r²SCAN+D3(BJ) run on hafnium titanium bromide (HfTiBr6) (P-31m), +4.5% biaxial strain in the (11-20) plane, other dimensions held (remark: doubtful: the run may have ended in a false, metastable or unconverged electronic or spin state) finished: magnetization M = 0.14 μ_B/atom
DFT (PBEsol) run on ruthenium germanide (RuGe) (C2/m), -2% uniaxial strain along [001] finished: DOS within ~0.2 eV of E_F = 0.692 states/eV per atom
HSE06 hybrid DFT run on As2CuIn3Se2 (P-4m2) finished: computed VBM–CBM gap = 0.50 eV
PET-MAD-S 1.6 (machine-learned potential) run on silver cadmium aluminum selenide (AgCd2AlSe4) (Pmm2) finished: ΔE relative to the I-42m configuration = 63.05 meV/atom
DFT (PBEsol) run on intermetallic Ca2Ni4AgBi3 (P-4m2) finished: lowest zone-center optical phonon frequency (negative if imaginary) = -43.82 cm⁻¹
PET-OMat-S (machine-learned potential) run on intermetallic MgZnGa (P63/mmc) finished: elastic stiffness c44 = 9.97 GPa, VRH Poisson's ratio = 0.371, longitudinal wave velocity of the polycrystalline aggregate = 3.703 km/s, polycrystalline transverse sound velocity = 1.677 km/s, Debye temperature from elastic constants = 214.6 K
HSE06 hybrid DFT run on barium magnesium cadmium arsenide (Ba2MgCdAs4) (I-4m2) finished: computed E_g^dir = 0.385 eV
DFT (PBEsol) run on Sc5PdAl4 (P4/mmm) finished: theoretical density = 3.942 g/cm³, avg. NN distance r_NN = 2.877 Å, unit cell dimension a = 3.355 Å, length of lattice vector c = 16.43 Å, mean distance between the Al site and its first-shell neighbors = 3.017 Å